{"formula": "V₂Ru₃Ir₃", "sg": "P6̄m2", "case": "neutral Ir-on-vanadium antisite (site 2 of 2), calculated in a cell of 24 atoms", "xc": "HSE06", "DOS near EF (about ±0.4 eV) [states/eV per atom]": 0.494}
{"formula": "CaRhZn", "sg": "C2/m", "xc": "vdW-DF3-opt1", "DOS near EF (about ±0.4 eV) [states/eV per atom]": 0.562}